Calculated properties

orthorhombic GdNiGa2 (Cmmm), (1 3 1) slab by r²SCAN (remark: on (131), next to Gd and Ni) -> r2SCAN dissociative adsorption energy of NH3 (adjacent fragments) -1.37 eV
monoclinic MnGe2Se4 (C2/m) by r2SCAN+rVV10 -> elastic shear modulus 18 GPa, Young's modulus 45 GPa
monoclinic Bi24TiSb7Te48 (Cm) by r2SCAN+rVV10 (remark: the magnetic order is undecided) -> largest atomic magnetic moment 0.83 μ_B, magnetization 0.00 T, magnetic energy difference ΔE = E_other − EFM (lowest-energy other order) 0.0 meV per magnetic atom
hR24-WB3 (R-3m), (10-11) surface by r²SCAN -> DFT-r2SCAN H2O adsorption energy -0.45 eV
Zn2Al3CrO8 (R-3m) by r²SCAN -> density 4.82 g/cm^3, E_hull (compound itself excluded from the hull) 4 meV/atom, atomization energy per atom 5.58 eV atom⁻¹
monoclinic Al2Te5 (C2/m), (2 0 -1) slab by the study of adsorption in HSE06 (starting from r2SCAN+rVV10's structures) -> E_ads of CO (HSE06) 0.01 eV
Sc2VAl3 (R-3m) by GGA-PBEsol -> B0 101 GPa
tetragonal Bi2RuO6 (P4_2/mnm) by r²SCAN -> formation energy from the elements -1.10 eV atom⁻¹
monoclinic CuGaTeSe (Cc) by the study of doping limits (r2SCAN, against HSE06's band edges) -> n-type Fermi-level limit below EC 0.50 eV, p-type Fermi level limit above Ev -0.25 eV
geikielite (MgTiO3) (R-3), no spin by r2SCAN+rVV10 -> density 3.93 g/cm^3, atomization energy per atom 6.35 eV atom⁻¹; vs experiment: MgTiO3 (R-3): density = 3.85 g/cm³
trigonal ordered HgTe0.5S0.5 (P3m1) by r2SCAN+rVV10 -> density 7.74 g/cm^3, E_hull (compound itself excluded from the hull) 70 meV/atom, atomization energy per atom 1.90 eV atom⁻¹, Fermi-level density of states 0.05 per eV per atom
elpasolite Cs2NaSbCl6 by derived from HSE06, and from the study of self-trapping (r2SCAN+rVV10, with the carrier's self-interaction removed), with any spin-orbit correction -> calculated bandgap with any SOC correction, minus the depth of the hole polaron level 1.97 eV